## 4H-silicon carbide (space group P63mc, no. 186), substitutional vanadium impurity at the Si site, on the quasi-cubic site of Si, net spin 0 μB at charge +1 and 1 μB at charge 0
DD-r2SCAN + one-dimensional multiphonon theory with HSE06 coupling results
remark: such values missed their lab check badly, and real capture can be far faster
hole trapping cross-section at 300 K, direct multiphonon mechanism, trap charge 0 before capture: 2.1e-19 cm²